[PET-OMat-S (machine-learned potential)] In2Al4N3Sb3 in P3m1: volume per atom = 20 A^3/atom
[GGA-PBEsol] Cd2PbS3 in P-3m1: volume per atom = 21 A^3/atom